Mn4Al3 [I4/mmm], (001) surface, 10.4 Å film | r²SCAN | surface energy: 1.3 J/m2
LaIrSbO₆ [No. 149] | PBEsol | bulk modulus: 144 GPa